Crystal & Symmetry & System & Functional & Remark & Work function [eV] \\
\hline
ScCo4Sb2 & P42/mnm & (100) surface, 3.6 Å film & LDA & - & 4.5 \\
CrAu8 & I4/mmm & (110) surface, 12.2 Å film & r2SCAN+rVV10 & - & 5.0 \\
TaNb2VN4 & P-6m2 & (11-20) surface, 4.3 Å film & PBEsol & - & 4.0 \\
Au5Cu & - & (100) film, about 10 Å thick & PBEsol & - & 5.0 \\
Nb2 Pd1(100) slab & #69 & slab thickness = 9.0 Å & PBEsol & - & 4.0 \\
Cl2 Cu1 F1 K1(100) slab & #140 & slab thickness = 10.5 Å & HSE06 & - & 6.7 \\
Cu1 Ir1 S2 & - & thin (11$\bar{2}$0)-oriented layer, slab thickness of about 14 Å, indexed in the ordered cell, Ir atoms nearest the surface replaced with Ru & r2SCAN & - & 4.8 \\
Zr2CoSi2 & C2/m & (010) surface, 7.7 Å film & HSE06 & - & 4.2 \\
MgLa2N2 & I4/mmm & (101) surface, 10.8 Å film & PBEsol & - & 2.4 \\
C1 N1 Nb2(100) slab & #44 & slab thickness = 4.5 Å & r2SCAN & - & 3.9 \\
Ag3 Cu4(010) slab & #8 & slab thickness = 4.1 Å & PBEsol & - & 4.4 \\
As1 Mo1 P1(010) slab & #36 & slab thickness = 17.2 Å & LDA & - & 5.0 \\
Cu4 Mn1 Sc5(101) slab & #123 & slab thickness = 12.5 Å & r2SCAN & doubtful & 3.6 \\
Al3 Nb1 Ti2(11$\bar{2}$0) slab & #164 & slab thickness = 4.5 Å & LDA & - & 4.0 \\
Pd4Ag & Immm & (001) surface, 13.8 Å film & HISS & - & 5.2 \\
Au4 Ni1 Y5(110) slab & #123 & slab thickness = 7.5 Å & r2SCAN & - & 3.3 \\